When cesium bromide(10$\bar{1}$0) in P6$_{3}$/mmc (film 12.9 angstroms in thickness) is calculated with DFT-PBEsol, the EA is 0.87 eV. We ran DFT-r2SCAN on a (11-20) film of KYbS$_{2}$ (approximately 8 Å thick, with Cs on the outermost K sites) (remark: 4f levels left out) and found that its EA is 1.60 eV.